DFT results

Q: What does r²SCAN give for tetragonal SrRhIrGe2 in P4/nmm?
A: The ε_1 at 633 nm is -6.9 and the optical dielectric constant (imaginary part, 633 nm) is 14.